Simulation summary

Crystal  Space group  Case  Theory  Remark  Result
Ta8Co  I4/mmm  -2% biaxial strain in the (001) plane  PBEsol  -  N(E) within ~0.2 eV of E_F 0.801 states/eV per atom; ΔE vs. the undeformed cell 12.71 meV/atom; ⟨σ_∥⟩ (tension positive) -6.372 GPa
Al2Ga2S5Se  C2  -  HSE06  -  lattice parameter a 10.69 Å; unit-cell edge length b 6.113 Å; c 6.669 Å; theoretical density 3.966 g/cm3; mean nearest-neighbour (NN) spacing 2.386 Å; angle β between the conventional lattice vectors a and c 123.8 deg
Al5PAs3Sb  C2  ordered, space group C2, 50% unlike pairs  HSE06  -  mean atomic volume 23.6 Å^3/atom
BeZn2Se2Te  P3m1  +0.75% biaxial strain in the (10-10) plane  TM  -  electron band mass 0.14 mₑ
Pt5Cr  Pm  -  PBEsol+DMFT  -  long-time d-shell moment in the paramagnet (maximum over sites) 3.327 μB; largest instantaneous d-electron local moment 3.613 μB
CrCsS2  Immm  -  WC  -  N(E) within ~0.2 eV of E_F 0.556 states/eV per atom; spin polarization P close to the Fermi level 99.06 %; largest on-site spin moment 2.938 μB
Ag10TiHf  I4/mmm  uniaxially strained by -0.5% along [001]  AM05  -  N(E) within ~0.4 eV of E_F 0.572 states/eV per atom
LaCoZn3  Pm-3m  at 5 GPa  mTASK  -  total magnetic moment per atom 0.26 Bohr magnetons per atom
Pb2MgSe3  Immm  +2% biaxial strain in the (001) plane  EV93  -  electron band mass 0.23 mₑ
Al4NP2Sb  Pm  -  HSE06  doubtful: it includes the strain energy of another functional's geometry  E_f -0.46 eV per atom
AlGa2B2As5  R3m  ordered, space group R3m, 10% unlike pairs  HSE06  -  mean atomic volume 19.0 Å^3/atom
BaRb2SiSe4  I-42m  -  PBEsol+D3  -  E_f -1.22 eV per atom
TlLaS2  R-3m  in the LaTlSe2 lattice  r2SCAN  -  C13 12.61 GPa; C33 42.55 GPa; C44 12.67 GPa; Voigt-Reuss-Hill Poisson ratio ν_VRH 0.238; longitudinal sound velocity v_l (polycrystalline) 3.113 km s⁻¹; polycrystalline transverse sound velocity 1.824 km s⁻¹
δ-Ni2Al3  -  shear strain of +2.25% between the [1-100] and [0001] directions  r2SCAN  -  N(E) within ~0.2 eV of E_F 0.239 states/eV per atom; ΔE vs. the undeformed cell 2.072 meV/atom; shearing stress (τ) 2.251 GPa
ZnBe2CdS4  P3m1  -  SevenNet-l3i5 (machine-learned potential)  -  E_f -0.80 eV per atom
GaHgZnV  I4/mmm  -  r2SCAN+rVV10  -  N(E) within ~0.4 eV of E_F 0.436 states/eV per atom
SnCoRhBaSi  Imm2  -  LDA  -  E_f -0.54 eV per atom
Ba3GeO4  P4/mmm  -  r2SCAN  -  calculated minimum direct band gap 1.099 eV
MoWCoNi2Si4  C2  at 4 GPa  HSE06  -  mean atomic volume 13.5 Å^3/atom
In5Ni  I4/mcm  (001) plane strained biaxially by +0.75%  r2SCAN  -  out-of-plane strain ε_⊥ for the (001) orientation -0.670 %
IrZrSi  P-62m  -  PBEsol  -  E_f -1.14 eV per atom
LiAgIn2Se4  C2  -  r2SCAN  -  lattice parameter a 8.598 Å; unit-cell edge length b 11.78 Å; c 6.080 Å; theoretical density 5.038 g/cm3; mean nearest-neighbour (NN) spacing 2.583 Å
SnGeAs2  I-42d  -  PBEsol  -  E_f 0.14 eV per atom
Ga2CoZr  Cmcm  -  PET-OMat-S (machine-learned potential)  -  E_f -0.52 eV per atom
DyLi3  Fm-3m  in the Mg3Dy lattice  PBEsol  doubtful: the run may have ended in a false, metastable or unconverged electronic or spin state  N(E) within ~0.2 eV of E_F 5.546 states/eV per atom; average Fermi velocity 0.695 10⁵ m/s; spin polarization P close to the Fermi level -80.11 %
O  P42/mnm  at 3 GPa  rVV10  -  total magnetic moment per atom 1.00 Bohr magnetons per atom
V3Pb  Cmcm  -  PBEsol  -  N(E) within ~0.2 eV of E_F 0.840 states/eV per atom; shear modulus (VRH average) 57.48 GPa; Young's modulus (Voigt–Reuss–Hill average) 150.7 GPa; Voigt-Reuss-Hill Poisson ratio ν_VRH 0.311; longitudinal sound velocity v_l (polycrystalline) 4.678 km s⁻¹; polycrystalline transverse sound velocity 2.450 km s⁻¹
SnHgSeTe  R3m  -  HSE06  -  N(E) within ~0.2 eV of E_F 0.336 states/eV per atom; average Fermi velocity 7.294 10⁵ m/s
Nb15Ti  Pm-3m  -  MS1  -  N(E) within ~0.4 eV of E_F 1.446 states/eV per atom
CoB  I41/amd  (001) plane strained biaxially by +1%  PBEsol  -  ΔE vs. the undeformed cell 2.419 meV/atom; ⟨σ_∥⟩ (tension positive) 4.944 GPa
Au2LuO4  I41/a  -  MACE-MPA-0 (machine-learned potential)  -  shear modulus (VRH average) 54.38 GPa; Young's modulus (Voigt–Reuss–Hill average) 145.9 GPa; C11 222.9 GPa; C12 111.1 GPa; C13 111.5 GPa; C33 272.2 GPa
Re4Ta3Si  Pmmm  in the V3Re4Si lattice  HSE06  -  calculated electronic band gap 0.00 eV